{"compound": "NiSi", "space_group": "Pnma", "system": "Pt-H pair (Pt on Ni's site and interstitial H), MnP type structure, 96-site supercell, 2.18 Å apart, sharing 1 host neighbour, H beside 2 Ni and 2 Si", "method": "r2SCAN", "shortest hydrogen-nickel distance [Å]": 1.70}